interstitial Zn near the interface of amorphous SiO2 on amorphous InGaZnO4 (model 2), 0.7 Å into the amorphous SiO2 from interface 1, bonded to 4 O at charge +2, bonded to 4 O at charge 0
functional: TASK
remark: one site in one model; shallow levels aren't counted; includes a wider rearrangement of the stack
stable charge with the Fermi level at the VBM of amorphous InGaZnO4: 2 e
stable charge with the Fermi level at the CBM of amorphous InGaZnO4: 0.00 e

O_i near the a-HfO2/a-InGaZnO4 interface, 0.0 Å deep into amorphous HfO2 (interface 1), Q = +2 bonded to 2 O, Q = -2 bonded to 1 Ga + 1 Hf + 1 Zn
functional: HISS
remark: one site in one model; shallow levels aren't counted; includes a wider rearrangement of the stack; the defect moves or rebonds away from this site; its depth differs with its charge
stable charge with the Fermi level at the VBM of amorphous InGaZnO4: 2 e
stable charge with the Fermi level at the CBM of amorphous InGaZnO4: -2 e